rev-vdW-DF2 run on Al(CH3)F(ads) → Al(CH3)(ads) + F(ads) on the Mo(110) surface finished: Al-F separation at the saddle point for the dissociating bond = 2.33 Å, imaginary frequency of the transition state (magnitude, rigid slab) = 150 cm⁻¹, net adsorbate charge at the transition state from Bader analysis = -0.21 e, zero-point energy contribution to the forward activation barrier = -0.02 eV
rev-vdW-DF2 run on AlF2(ads) → AlF(ads) + F(ads) on the Rh(111) surface finished: Al-F separation at the saddle point for the dissociating bond = 3.57 Å, imaginary frequency of the transition state (magnitude, rigid slab) = 70 cm⁻¹, net adsorbate charge at the transition state from Bader analysis = 0.55 e, zero-point energy contribution to the forward activation barrier = -0.02 eV
rev-vdW-DF2 run on surface dissociation step Al(C2H5)F2* + * → Al(C2H5)F* + F* on Al/Rh-terminated RhAl(110) finished: Al-F separation at the saddle point for the dissociating bond = 3.19 Å, imaginary frequency of the transition state (magnitude, rigid slab) = 55 cm⁻¹, net adsorbate charge at the transition state from Bader analysis = -0.49 e, zero-point energy contribution to the forward activation barrier = -0.02 eV